Compound & System & Functional & Remark & Surface reaction energy ΔE, each adsorbate in its own cell [eV] \\
\hline
surface reaction acac(ads) + O(ads) → CH3C(O)CC(CH3)O(ads) + OH(ads) on Mo(110) & acac: acetylacetonate & r²SCAN+rVV10//rev-vdW-DF2 & not checked against measurements & 0.63 \\
the reaction Ru(C6H6)* + O* → Ru* + cyclo[CH(O)CHCHCHCHCH]* on Ru(0001) & - & r²SCAN+rVV10//rev-vdW-DF2 & this method puts whole depositions too far uphill & 1.00 \\